wurtzite aluminum nitride, substitutional Be impurity at the Al site (BeAl)
functional: the study of a defect (r2SCAN, along one configuration coordinate)
defect electron-phonon coupling strength (Huang-Rhys S): 17.5